1. FeCoB2 in I-4m2, (100) surface, 7.3 Å film: DFT-r2SCAN (remark: doubtful) work function 4.76 eV
2. rock-salt TiN in Fm-3m, (110) surface, 7.5 Å film: DFT-PBE work function 3.05 eV [measured: TiN (Fm-3m): work function = 4.6 eV]
3. Pb, (0001)-oriented film, about 12 Å thick, with Na for the outermost Pb: revPBE work function 2.21 eV
4. FeNi2 in I4/mmm, (100) surface, 6.3 Å film: DFT-PBE work function 4.30 eV
5. hexagonal MoP, (112̄0)-oriented surface, 8.1 Å film: DFT-PBEsol work function 4.63 eV
6. tetragonal rutile VO₂, (100)-oriented surface, 11.3 Å film: DFT-PBEsol work function 5.72 eV [measured: VO2 (P21/c): work function = 4.81 eV]
7. tetragonal ZrGeTe in P4/nmm, (100)-oriented surface, 15.5 Å film: DFT-PBEsol work function 4.19 eV
8. Cs2GeCS in P-6m2, (11-20) surface, 7.1 Å film: DFT-PBEsol (remark: doubtful: the cells may differ in a second way, such as a distortion that only some of them made, so their differences needn't come from the stated change) work function 3.59 eV